DFT results

SrIrCuGe2 in I-4m2 by r2SCAN meta-GGA => mean Bader basin volume (Sr) 17.8 Å³, mean Bader basin volume (Ir) 23.5 Å³, mean Bader basin volume (Cu) 14.3 Å³, mean Bader basin volume (Ge) 19.6 Å³
GaPd$_{7}$As$_{2}$Te$_{2}$ in I4/mmm by r2SCAN meta-GGA => mean Bader basin volume (Pd) 17.3 Å³, mean Bader basin volume (Ga) 12.3 Å³, mean Bader basin volume (As) 19.6 Å³, mean Bader basin volume (Te) 26.6 Å³
BiCrO3 in R-3c by r2SCAN+U => mean Bader basin volume (Bi) 16.5 Å³, mean Bader basin volume (Cr) 7.4 Å³, mean Bader basin volume (O) 11.3 Å³
Zn$_{3}$PtCa$_{4}$ in Pmm2 by r2SCAN meta-GGA => mean Bader basin volume (Ca) 16.2 Å³, mean Bader basin volume (Pt) 37.8 Å³, mean Bader basin volume (Zn) 33.0 Å³
lanthanum in Im$\bar{3}$m by r2SCAN meta-GGA => mean Bader basin volume (La) 38.3 Å³
Sr2ZnNi2(PO4)4 in P1 by r2SCAN+U => mean Bader basin volume (Sr) 16.9 Å³, mean Bader basin volume (Zn) 10.1 Å³, mean Bader basin volume (Ni) 8.4 Å³, mean Bader basin volume (P) 2.8 Å³, mean Bader basin volume (O) 14.4 Å³
Ti$_{6}$PdMgS$_{12}$ in C2/m by r2SCAN meta-GGA => mean Bader basin volume (Mg) 5.6 Å³, mean Bader basin volume (Pd) 16.4 Å³, mean Bader basin volume (Ti) 8.9 Å³, mean Bader basin volume (S) 24.6 Å³
rubidium aluminum molybdate in P$\bar{3}$m1 by r2SCAN meta-GGA => mean Bader basin volume (Rb) 25.3 Å³, mean Bader basin volume (Al) 3.2 Å³, mean Bader basin volume (Mo) 11.5 Å³, mean Bader basin volume (O) 17.6 Å³
Ir$_{2}$AcBa$_{3}$O$_{9}$ in P6$_{3}$/mmc by r2SCAN meta-GGA => mean Bader basin volume (Ba) 24.0 Å³, mean Bader basin volume (Ac) 20.9 Å³, mean Bader basin volume (Ir) 11.2 Å³, mean Bader basin volume (O) 13.8 Å³
C$_{18}$H$_{14}$Cl$_{2}$CoN$_{2}$ in P2/c by r2SCAN+rVV10 => mean Bader basin volume (N) 13.2 Å³, mean Bader basin volume (H) 5.8 Å³, mean Bader basin volume (Co) 11.9 Å³, mean Bader basin volume (C) 10.5 Å³, mean Bader basin volume (Cl) 33.3 Å³
TiFeRhSn in F-43m by r2SCAN meta-GGA => mean Bader basin volume (Ti) 10.0 Å³, mean Bader basin volume (Fe) 13.8 Å³, mean Bader basin volume (Rh) 19.1 Å³, mean Bader basin volume (Sn) 17.4 Å³
InPd$_{3}$Mn in C2/c by r2SCAN meta-GGA => mean Bader basin volume (Mn) 11.6 Å³, mean Bader basin volume (Pd) 17.5 Å³, mean Bader basin volume (In) 15.3 Å³
Fe$_{4}$ScB$_{4}$ in P2$_{1}$/m by r2SCAN meta-GGA => mean Bader basin volume (Sc) 9.6 Å³, mean Bader basin volume (Fe) 10.2 Å³, mean Bader basin volume (B) 8.7 Å³
Tl$_{3}$RbCl$_{4}$ in Cmmm by r2SCAN+rVV10 => mean Bader basin volume (Rb) 27.7 Å³, mean Bader basin volume (Tl) 32.7 Å³, mean Bader basin volume (Cl) 34.2 Å³
RhFe$_{4}$Hf$_{5}$ in P4/mmm by r2SCAN meta-GGA => mean Bader basin volume (Hf) 13.9 Å³, mean Bader basin volume (Fe) 17.1 Å³, mean Bader basin volume (Rh) 20.6 Å³
Fe$_{2}$CdBr$_{8}$ in C2/m by r2SCAN+U+rVV10 => mean Bader basin volume (Cd) 17.0 Å³, mean Bader basin volume (Fe) 12.3 Å³, mean Bader basin volume (Br) 37.2 Å³
Li(NH3)I in Cmc21 by r2SCAN+rVV10 => mean Bader basin volume (Li) 3.9 Å³, mean Bader basin volume (N) 19.4 Å³, mean Bader basin volume (H) 4.4 Å³, mean Bader basin volume (I) 57.6 Å³
Pd$_{3}$Ce$_{2}$Ge$_{5}$ in Ibam by r2SCAN meta-GGA => mean Bader basin volume (Ce) 21.0 Å³, mean Bader basin volume (Pd) 19.6 Å³, mean Bader basin volume (Ge) 18.2 Å³
Cu$_{6}$Y$_{2}$Ca in P6/mmm by r2SCAN meta-GGA => mean Bader basin volume (Ca) 13.5 Å³, mean Bader basin volume (Y) 16.0 Å³, mean Bader basin volume (Cu) 20.2 Å³
Ga$_{3}$YCe in Cmcm by r2SCAN meta-GGA => mean Bader basin volume (Ce) 23.0 Å³, mean Bader basin volume (Y) 18.1 Å³, mean Bader basin volume (Ga) 25.2 Å³
Pt$_{6}$B in Fddd by r2SCAN meta-GGA => mean Bader basin volume (Pt) 16.0 Å³, mean Bader basin volume (B) 4.8 Å³
Cu$_{3}$Zr$_{3}$C in Fd$\bar{3}$m by r2SCAN meta-GGA => mean Bader basin volume (Zr) 14.5 Å³, mean Bader basin volume (Cu) 16.2 Å³, mean Bader basin volume (C) 14.4 Å³
Cu9Fe9S16 in P-42m by r2SCAN meta-GGA => mean Bader basin volume (Cu) 13.3 Å³, mean Bader basin volume (Fe) 11.8 Å³, mean Bader basin volume (S) 23.0 Å³
GaPt$_{2}$Sc in P6$_{3}$/mmc by r2SCAN meta-GGA => mean Bader basin volume (Sc) 10.4 Å³, mean Bader basin volume (Pt) 22.3 Å³, mean Bader basin volume (Ga) 13.2 Å³